DFT results

Ba1 O6 Sr1 Te1 Zn1 (F4̄3m) by PBEsol -> mean electron effective mass 0.21 m_e
Se3 Te5 Zn8 (P3m1) by PBEsol -> mean electron effective mass 0.09 m_e
Ag1 Cl3 Zn1 (Cmc2₁) by r2SCAN+D3(BJ) -> mean electron effective mass 0.37 m_e
Hf1 S6 Sn2 (R3̄) by LDA -> mean electron effective mass 0.46 m_e
C1 Cu1 N1 O1 (P6₃mc) by PBEsol -> mean electron effective mass 0.63 m_e
Zr2TaNb5O12 (P1) by r2SCAN+D3(BJ)-ATM (remark: doubtful) -> mean electron effective mass 2.38 m_e
Mg1 Pb3 Se4 (R3̄m) by LDA -> mean electron effective mass 0.21 m_e
Bi1 Sb1 Se2 Te1 (Cm) by r2SCAN+rVV10 -> mean electron effective mass 0.16 m_e